Calculated properties

NaCoSi2O6 in C2/c by r²SCAN -> formation energy -2.43 eV per atom
Mo2ReC2 in I4/mmm, No. 139 by GGA-PBE -> formation energy 0.06 eV per atom
CsAu5Se3 in Ibam, No. 72 by GGA-PBE -> formation energy -0.29 eV per atom
Tl3MnFeSe4 in P1, No. 1 by r²SCAN -> largest atomic moment 3.90 μB, magnetisation 0.00 T, lead of parallel spins over the best other order -339 meV per magnetic atom
Sr5TeS4 in R-3m, No. 166 by r²SCAN -> computed band gap 1.83 eV
AcGe in Cmcm, No. 63 by r²SCAN -> formation energy -0.79 eV per atom
KNaS in Pnma by G0W0@r²SCAN -> least direct gap by G0W0 from r2SCAN 4.68 eV, excess of the least direct gap over the band gap by G0W0 from r2SCAN 0.00 eV
CsFeCu3As2 in P21/m, No. 11 by r²SCAN+rVV10 (remark: the magnetic order is undecided) -> net magnetic moment 0.00 μB per atom
TlCaF3 in R3c, No. 161 by HSE06 -> computed band gap 5.71 eV
W2CoNiSi2 in Cmcm, No. 63, NSP calculation by r²SCAN -> density 12.45 g/cm³, cohesive energy 6.16 eV/atom, states at Fermi level 0.527 per eV per atom
ZrBeP in P63/mmc, No. 194, NSP calculation by r²SCAN -> shear modulus 91 GPa, Young's modulus 227 GPa
K2IrH7 in Imm2, No. 44 by r²SCAN -> net magnetic moment 0.00 μB per atom
MnWBr5 in C2221, No. 20 by r²SCAN+U+rVV10 -> net magnetic moment 1.14 μB per atom
K2PbBi3 in P63/mmc, No. 194 by r²SCAN -> volume 36.1 Å³ per atom
ZrNb3 in P4/nmm, No. 129 by r²SCAN -> formation energy 0.03 eV per atom
WBe6Al2C6 in R-3, No. 148 by r²SCAN -> formation energy -0.08 eV per atom